First-principles data

InAl5Sb6 (#156), neutral Al self-interstitial (Al_i), supercell size: 48 atoms, reference: pure elements | AM05 (remark: doubtful: it includes the strain energy of another functional's geometry) | ΔE_f 2.02 eV